Within r2SCAN shifted to the HSE06 gap, Ge5F12 [#14] is found to have a refractive index at 589 nm normal to the ab plane of 1.65, a refractive index n_b at 589 nm of 1.65 and a RI at 589 nm (along a) of 1.66. Within r²SCAN, VMn4Ga [#12] (remark: metallic, and in good metals electrons carry most of the heat) is found to have a K/μ of 1.50, a longitudinal sound velocity of 5.10 km/s, a v_t of 3.03 km/s, a Debye velocity of 3.36 km/s, a Θ_D of 411 K and a κ_ph,min of 1.1 W/m·K. Within r2SCAN+U, ZnFe3O(PO4)3 [#11] is found to have a mean Bader effective charge Q_B of Zn of 1.47 e, a mean Bader effective charge Q_B of Fe of 2.00 e, a mean Bader effective charge Q_B of P of 3.88 e and a mean Bader effective charge Q_B of O of -1.47 e. Within r2SCAN+U, Cs3Ag2UBr9 [#164] is found to have a CBM effective mass of 9.30 mₑ. Within r2SCAN+rVV10, Cs3BiU2S9 [#164] is found to have a CBM effective mass of 41.00 mₑ. LaYMg2Ag4 [R-3m] was studied in r²SCAN, where its reflectivity for light of wavelength 450 nm equals 47 %, its reflectivity for light of wavelength 550 nm equals 55 %, its reflectivity for light of wavelength 633 nm equals 59 % and its reflectivity for light of wavelength 650 nm equals 60 %. Within r2SCAN+rVV10, Sc13Os3Br16 [#58] is found to have a total magnetic moment per atom of 0.03 μB/atom. Mn2Ga3 [#164] was studied in r²SCAN (remark: metallic, and in good metals electrons carry most of the heat), where its K/μ equals 1.55, its longitudinal sound velocity equals 4.70 km/s, its v_t equals 2.77 km/s, its Debye velocity equals 3.07 km/s, its Θ_D equals 363 K and its κ_ph,min equals 0.90 W/m·K.